Calculated properties

Compound	Space group	Theory	Result
LaScNi$_{2}$	R$\bar{3}$m	r²SCAN	mean Bader basin volume (La) 23.6 Å³; mean Bader basin volume (Sc) 12.7 Å³; mean Bader basin volume (Ni) 22.0 Å³
RaPuF$_{6}$	R$\bar{3}$m	r²SCAN	sizes of spin moments (with spin-orbit coupling, Pu) 3.35 μB; net spin moment (with spin-orbit coupling) 3.84 μB per formula unit
C$_{6}$H$_{10}$N$_{2}$S$_{2}$	C2/c	r2SCAN+rVV10	mean Bader basin volume (C) 8.7 Å³; mean Bader basin volume (H) 5.9 Å³; mean Bader basin volume (N) 11.4 Å³; mean Bader basin volume (S) 29.4 Å³
Sr$_{2}$Ca$_{2}$CuCo$_{3}$O$_{12}$	Pm	r2SCAN+U	field gradient Vzz (Cu) 2.54 ×10²¹ V/m²; field gradient's asymmetry (Cu) 0.11; quadrupole coupling size (Cu) 13.5 MHz; highest NQR line (Cu) 6.76 MHz